At the r2SCAN level, Li2TaNbO6 in R3 (remark: doubtful: it includes the strain energy of another functional's geometry) shows an enthalpy of mixing ΔH_mix from the R3c end members LiTaO3 and LiNbO3 of 3.077 meV per atom.